compound & symmetry & case & functional & remark & result \\
\hline
LaScPt$_2$Ga$_2$ & No. 164 & - & DFT-PBEsol & - & density of states within about 0.2 eV of the Fermi level 0.591 states/eV per atom; shear modulus (Hill average) 31.66 GPa; Young's modulus (Hill average) 86.80 GPa; elastic constant C11 213.2 GPa; elastic constant C12 120.1 GPa; elastic constant C13 68.48 GPa \\
LaAlSn & No. 187 & - & MS1 & - & density of states within about 0.2 eV of the Fermi level 0.206 states/eV per atom \\
Nb$_8$Sn & No. 69 & - & optB86b-vdW & - & density of states within about 0.2 eV of the Fermi level 1.063 states/eV per atom \\
Ba2TiTaO6 & P4/mmm & on the lattice of Ba2AlTaO6 & vdW-DF-cx & - & density of states within about 0.2 eV of the Fermi level 0.203 states/eV per atom \\
IrGaGe & No. 216 & in the unit cell of CoGaGe & DFT-PBEsol & - & density of states within about 0.2 eV of the Fermi level 0.476 states/eV per atom; mean Fermi velocity 8.286 10⁵ m/s \\
Nb2TiSiC4 & P3m1 & - & DFT-HSE06 & doubtful: the k-mesh, or the interpolation on it, may be too coarse & density of states within about 0.2 eV of the Fermi level 0.345 states/eV per atom \\
Pd$_4$Se & No. 114 & - & DFT-r2SCAN & - & density of states within about 0.2 eV of the Fermi level 0.459 states/eV per atom \\
MoAs2 & Fd-3m & - & DFT-r2SCAN & - & density of states within about 0.2 eV of the Fermi level 0.681 states/eV per atom \\
CdZn$_2$Ga & No. 123 & - & DFT-r2SCAN & - & density of states within about 0.2 eV of the Fermi level 0.239 states/eV per atom; Drude plasma energy (mean over directions) 8.732 eV; Drude plasma energy (in the basal plane) 9.885 eV; Drude plasma energy (along c) 5.770 eV; resistivity times mean free path, ρλ (mean over directions) 9.754 10⁻¹⁶ Ω m²; resistivity times mean free path, ρλ (in the basal plane) 7.728 10⁻¹⁶ Ω m² \\
TaMo$_2$ & No. 129 & - & DFT-r2SCAN & - & density of states within about 0.2 eV of the Fermi level 0.399 states/eV per atom; Drude plasma energy (mean over directions) 6.429 eV; Drude plasma energy (in the basal plane) 6.829 eV; Drude plasma energy (along c) 5.543 eV; resistivity times mean free path, ρλ (mean over directions) 10.21 10⁻¹⁶ Ω m²; resistivity times mean free path, ρλ (in the basal plane) 9.157 10⁻¹⁶ Ω m² \\
InCu2SiS4 & I-42m & on the lattice of AuCu2SiS4 & DFT-HSE06 & - & density of states within about 0.2 eV of the Fermi level 0.219 states/eV per atom \\
Hf$_4$PtZn & No. 65 & - & DFT-PBEsol & - & density of states within about 0.2 eV of the Fermi level 0.627 states/eV per atom; shear modulus (Hill average) 52.80 GPa; Young's modulus (Hill average) 141.1 GPa; Poisson's ratio (Hill average) 0.336; longitudinal speed of sound in a polycrystal 3.881 km/s; transverse speed of sound in a polycrystal 1.928 km/s \\
ordered W$_{0.5}$Mo$_{0.5}$Pt$_2$ & No. 123 & uniaxial strain ∥ [001]: +0.8% & DFT-r2SCAN & - & density of states within about 0.2 eV of the Fermi level 0.649 states/eV per atom; energy relative to the unstrained cell 0.880 meV/atom; uniaxial stress, positive in tension 2.356 GPa \\
Sc3Ni2Hg & P4/mmm & - & DFT-PBEsol & - & density of states within about 0.2 eV of the Fermi level 0.687 states/eV per atom; shear modulus (Hill average) 45.07 GPa; Young's modulus (Hill average) 118.5 GPa; elastic constant C11 172.7 GPa; elastic constant C12 65.21 GPa; elastic constant C13 84.27 GPa \\
MgAsTe & No. 31 & - & DFT-HSE06 & - & density of states within about 0.2 eV of the Fermi level 0.325 states/eV per atom \\
Mg$_3$Sc$_4$Al & No. 123 & - & rSCAN & - & density of states within about 0.2 eV of the Fermi level 0.871 states/eV per atom \\
TiTaCu & No. 129 & pressure: 9 GPa & DFT-HSE06 & - & density of states within about 0.2 eV of the Fermi level 0.690 states/eV per atom \\
Cu$_3$SbS$_2$Te$_2$ & No. 35 & in the unit cell of Cu$_3$VS$_2$Te$_2$ & DFT-PBEsol & - & density of states within about 0.2 eV of the Fermi level 0.344 states/eV per atom \\
Ba$_2$ScO$_3$ & No. 71 & uniaxial strain ∥ [001]: +1.5% & AM05 & - & density of states within about 0.2 eV of the Fermi level 0.135 states/eV per atom; energy relative to the unstrained cell 1.411 meV/atom; uniaxial stress, positive in tension 1.737 GPa \\
V$_2$WNb$_2$ & No. 166 & - & DFT-HSE06 & - & density of states within about 0.2 eV of the Fermi level 1.046 states/eV per atom \\
MgPdAu$_6$ & No. 139 & - & WC & - & density of states within about 0.2 eV of the Fermi level 0.305 states/eV per atom \\
HfPd$_2$Cu & No. 139 & - & r²SCAN+SOC & - & density of states within about 0.2 eV of the Fermi level 0.361 states/eV per atom; mean Fermi velocity 5.572 10⁵ m/s \\
RhSn$_2$ & No. 225 & biaxially strained by -1% in the (001) plane & HISS & - & density of states within about 0.2 eV of the Fermi level 0.287 states/eV per atom; mean Fermi velocity 10.54 10⁵ m/s; energy relative to the unstrained cell 2.513 meV/atom; mean in-plane stress, positive in tension -1.854 GPa \\
PdAl$_2$ & No. 225 & - & DFT-HSE06 & - & density of states within about 0.2 eV of the Fermi level 0.328 states/eV per atom; mean Fermi velocity 12.46 10⁵ m/s \\